Calculated properties

[a mean-field microkinetic model on RPBE//rev-vdW-DF2 (worse than guessing on published processes)] thermal ALD of Mo5Si3 on Si-terminated Mo5Si3(110) from MoCl5, then SiH2Cl2, doses: 10 Pa for 2 s then 100 Pa for 10 s, with 5 s purges (remark: this model missed its lab check; some by-products' volatility is assumed; no growth of Mo5Si3; that may be false, as this functional puts deposition too far uphill): net Mo gain per ALD cycle at a substrate temperature of 100 °C = 0.00 atoms/nm², net Si gain per ALD cycle at a substrate temperature of 100 °C = 0.00 atoms/nm², net Mo gain per ALD cycle at a substrate temperature of 200 °C = 0.00 atoms/nm², net Si gain per ALD cycle at a substrate temperature of 200 °C = 0.00 atoms/nm²
[a mean-field microkinetic model on RPBE//rev-vdW-DF2 (worse than guessing on published processes)] Mo growth on Mo(321) by thermal ALD with sequential exposures to MoO2(acetylacetonate)2 and N2H4, doses: 10 Pa for 2 s then 100 Pa for 10 s, with 5 s purges, acac: acetylacetonate (remark: this model missed its lab check; every site acts as a step edge in the model; the precursor already loosens a ligand as it lands; the model has no sink for the precursor's carbon, so any that stays limits growth; saturation is unsure, as dense layers rebuild the surface; no growth of Mo, with solid Mo2C favoured; that may be false, as this functional puts deposition too far uphill): net Mo gain per ALD cycle at a substrate temperature of 100 °C = 0.00 atoms/nm², net Mo gain per ALD cycle at a substrate temperature of 300 °C = 0.00 atoms/nm², net Mo gain per ALD cycle at a substrate temperature of 400 °C = 0.0088 atoms/nm²
[a mean-field microkinetic model on rev-vdW-DF2 (worse than guessing on published processes)] three-step thermal ALD of MoSi2 with MoO2Br2, Si2Cl6 and H2 pulses, in that order, on Si-terminated tetragonal MoSi2(112), doses: 10 Pa for 2 s then 100 Pa for 10 s then 100 Pa for 10 s, with 5 s purges (remark: this model missed its lab check; some by-products' volatility is assumed; saturation is unsure, as dense layers rebuild the surface; no growth of MoSi2, with solid SiO2 favoured; that may be false, as this functional puts deposition too far uphill): net Mo gain per ALD cycle at a substrate temperature of 300 °C = 0.00 atoms/nm², net Si gain per ALD cycle at a substrate temperature of 300 °C = 0.015 atoms/nm²